Computed values

Calculations on nitrogen incorporated in place of oxygen in an amorphous oxide of In, Ga and Zn in the atomic ratio 1:1:2 (O site originally coordinated by Ga (1.83 Å) and three Zn (1.95, 1.97, 2.05 Å), EF at the CBM, referenced to ½N₂ and ½O₂) with HSE06 (relaxed in HSE06) (remark: a learned potential made the glass; not checked against measurements, and a related check on crystals missed; one site in one model) yield a formation energy (charge +1) of 6.55 eV, a formation energy (charge 0) of 4.98 eV and a formation energy (charge -1) of 3.70 eV. With HSE06 (relaxed in HSE06), we obtain for an interstitial O2 molecule in amorphous Ga2O3 (at a site beside a void where it rests at charge 0 as a triplet O2 molecule, with O bonded to no metal, and O bonded to no metal, Fermi level at the conduction band minimum, against O2 gas) (remark: a learned potential made the glass; not checked against measurements, and a related check on crystals missed; without dispersion; one site in one model) a formation energy (charge 0) of 1.75 eV, a formation energy (charge -1) of 0.70 eV and a formation energy (charge -2) of -0.91 eV. With RPBE//rev-vdW-DF2, we obtain for OH(ads) on Mo(110) precovered with cyclopentadienyl (Cp) groups at 2.3 per nm² (surface cell area 1.75 nm²) (remark: the same calculation in rev-vdW-DF2 missed its lab check on clean surfaces) a formation energy (against H2O(g) and H2(g)) of -0.60 eV. Calculations on atomic O adsorbate on the CoSi₂(111) surface with Si termination with rev-vdW-DF2 (remark: this method missed its lab check) yield a formation energy (against H2O(g) and H2(g)) of -0.13 eV. With rev-vdW-DF2, we obtain for SiH₃SiHSiH₃(ads) on Si-terminated t-MoSi₂(112) (Mo precoverage = 19.4 nm⁻²) (surface cell area 1.24 nm²) (remark: this method missed its lab check on clean surfaces; the surface itself rearranges; a bond is so stretched that an adsorbate may be little more than its pieces; the layer rearranges into a lower form than its reference; an adsorbed state may be short-lived) a formation energy (against SiH4(g) and H2(g)) of -5.12 eV and a change in adsorption energy from the clean surface (positive if weaker) of -4.04 eV. Calculations on O_i in a-In-Ga-Zn-O (In:Ga:Zn = 1:4:1) (at a site where it rests at charge 0 as a peroxide ion, with O bonded to Ga at 2.03 Å, Ga at 2.10 Å, and O bonded to Zn at 2.03 Å, In at 2.17 Å, In at 2.25 Å, Fermi level at the conduction band minimum, against ½O2) with HISS (remark: a learned potential made the glass; not checked against measurements, and a related check on crystals missed; a single hole may be bound too weakly; one site in one model) yield a formation energy (charge -1) of -0.77 eV. With HISS, we obtain for N_O in low-density a-InGaZnO₄ (4.75 g/cm³) (O site with Ga–O = 1.82 Å and In–O = 2.07, 2.17 Å before defect formation, EF = E_CBM, chemical potentials from ½N₂ and ½O₂) (remark: a learned potential made the glass; not checked against measurements, and a related check on crystals missed; a single hole may be bound too weakly; one site in one model) a formation energy (charge 0) of 4.76 eV. With optB88-vdW//rev-vdW-DF2, we obtain for BHOC(CF3)(CHC(CF3)(O)) adsorbed on Ir(111) (remark: the same calculation in rev-vdW-DF2 missed its lab check; some starts fell apart, so it may be short-lived) a formation energy (against BH3(g), H2O(g), CH4(g), HF(g) and H2(g)) of 6.00 eV. With r2SCAN meta-GGA, we obtain for V_N near the SiO₂/Si₃N₄ interface (0.7 Å inside amorphous Si₃N₄ from interface 1, site with 3 bonds to Si, EF set at EV of amorphous Si₃N₄, exchange with N₂ molecules) (remark: one site in one model; the defect moves or rebonds away from this site; not checked against measurements) a formation energy (charge +1) of 2.04 eV. With HISS, we obtain for O_i defect in amorphous In-Zn oxide, cation ratio In:Zn = 2:1 (at a site where it rests at charge 0 as a peroxide ion, with O bonded to Zn at 2.02 Å, In at 2.31 Å, and O bonded to In at 2.12 Å, Zn at 2.15 Å, Zn at 2.16 Å, Fermi level at the conduction band minimum, against ½O2) (remark: a learned potential made the glass; not checked against measurements, and a related check on crystals missed; a single hole may be bound too weakly; one site in one model; a lower form of another sort isn't counted) a formation energy (charge -1) of 0.48 eV. With r²SCAN+rVV10//rev-vdW-DF2, we obtain for the CCHCO adsorbate on Rh(111) (remark: the same calculation in rev-vdW-DF2 missed its lab check; the slab's lower magnetic state isn't used) a formation energy (against CH4(g), H2O(g) and H2(g)) of 3.99 eV. Calculations on NH₂ adsorbed on Ru(0001) with an O precoverage of 11.8 nm⁻² (surface cell area 1.02 nm²) with rev-vdW-DF2 (remark: this method missed its lab check on clean surfaces) yield a formation energy (against NH3(g) and H2(g)) of -0.20 eV and a change in adsorption energy from the clean surface (positive if weaker) of 0.55 eV. With r²SCAN+rVV10//rev-vdW-DF2, we obtain for PF* on the Ni-terminated δ-Ni₂Si(100) surface (axes b < a < c) (remark: the same calculation in rev-vdW-DF2 missed its lab check) a formation energy (against HF(g), PH3(g) and H2(g)) of -1.74 eV. Calculations on CCHCHCC adsorbate on RuAl(100), Al-terminated with r²SCAN+rVV10//rev-vdW-DF2 (remark: the same calculation in rev-vdW-DF2 missed its lab check) yield a formation energy (against CH4(g) and H2(g)) of 8.63 eV. With RPBE//rev-vdW-DF2, we obtain for the CH₃NHCH₂CH adsorbate on Ni(111) (remark: the same calculation in rev-vdW-DF2 missed its lab check) a formation energy (against CH4(g), NH3(g) and H2(g)) of 3.89 eV. Calculations on Ti(cyclo[CCHCHCHCH])Cp adsorbed on Al-terminated Al3Ti(110) with RPBE//rev-vdW-DF2 (remark: the same calculation in rev-vdW-DF2 missed its lab check) yield a formation energy (against Ti(s), CH4(g) and H2(g)) of 11.95 eV.